Computed values

When CoAlB2O6 (P2/c, monoclinic) is calculated with r2SCAN+U, the calculated least direct gap is 2.23 eV.
We ran HSE on MgLa2O4 (Pbam, orthorhombic) and found that its calculated least direct gap is 3.92 eV and its calculated band gap with spin-orbit coupling is 3.65 eV.
We ran HSE on GaSiTe (R-3m) and found that its calculated least direct gap is 1.62 eV and its calculated band gap with spin-orbit coupling is 1.08 eV.
We ran HSE on Ga4ZnHg3Cs4Te12 (C2/c, monoclinic) and found that its calculated least direct gap is 1.74 eV.
We ran HSE on CdZnSb4 (P41) and found that its calculated least direct gap is 1.21 eV.
We ran r2SCANh on HgB2Se2 (P-3m1, trigonal) and found that its calculated least direct gap is 1.68 eV, its density is 6.52 g/cm³ and its energy above competing phases is 81 meV/atom.
When NaLiZn3Ge3P4S4 (P-4) is calculated with HSE, the calculated least direct gap is 2.41 eV, the density is 3.44 g/cm³ and the energy above competing phases is 40 meV/atom.
We ran HSE on Cu6As4S9 (P21, monoclinic) and found that its calculated least direct gap is 1.02 eV.
When NiPtO3 (R3c) is calculated with HSE, the calculated least direct gap is 2.64 eV.
When NiBaO3 (R-3m, rhombohedral) is calculated with HSE, the calculated least direct gap is 1.95 eV, the density is 6.40 g/cm³ and the energy above competing phases is 87 meV/atom.
We ran r2SCANh on Ga2SrAs2O (Pmn21, orthorhombic) and found that its calculated least direct gap is 2.10 eV, its calculated band gap with spin-orbit coupling is 2.07 eV, its density is 5.03 g/cm³ and its energy above competing phases is 71 meV/atom.
When AlGaInSb3 (Imm2, orthorhombic) is calculated with r2SCAN+rVV10, the calculated least direct gap is 0.63 eV.
We ran HSE on In2TeO6 (P321, trigonal) and found that its calculated least direct gap is 3.17 eV, its density is 6.79 g/cm³ and its energy above competing phases is -107 meV/atom.
We ran HSE on Sr8Be2GeSi5O28B4 (P2, monoclinic) and found that its calculated least direct gap is 6.31 eV.
We ran HSE on Cs3PO4 (Pnma, orthorhombic) and found that its calculated least direct gap is 5.19 eV.
When Ba3Cu2Sn2Se8 (I-42d) is calculated with HSE, the calculated least direct gap is 2.14 eV, the density is 5.25 g/cm³ and the energy above competing phases is 17 meV/atom.